formula  symmetry  system  functional  remark  relaxed ΔW_sep per Sb atom (bulk-to-surface E_seg, negative if embrittling) [eV]  relative change in relaxed work of separation with respect to the pure crystal [%]  relaxed work of separation W_sep (both surfaces combined) [J/m^2]
MoSi2  I4/mmm  cleavage along a (001) plane doped with Sb at Si sites, C11b, Sb areal density 2.44 atoms/nm², i.e. 1 per 4 primitive cells of the cleavage plane, no net charge, cleavage between layers separated by 1.33 Å, symmetric Si termination  r²SCAN  not checked against measurements  -2.98  -23.7  3.76